Calculated properties

Q: What does r²SCAN give for Ba4Pd9Ag4 [R-3m]?
A: The calculated Eg is 0.00 eV.

Q: What does r2SCAN+rVV10 give for rock-salt ThN?
A: The formation enthalpy is -1.80 eV per atom.
In the lab, it shows a formation enthalpy of -93.5 kcal/mol, or -2.03 eV/atom (single crystal, 298 K).

Task: estimate the r2SCAN+D4 result for BiScO3 [R-3].
Answer: density ρ 6.49 g/cm^3 and energy relative to the most stable decomposition products 78 meV atom⁻¹

Q: What does r²SCAN give for GdNiBC [P4/nmm] (remark: the magnetic order is undecided)?
A: The net spin moment is 1.76 Bohr magnetons per atom.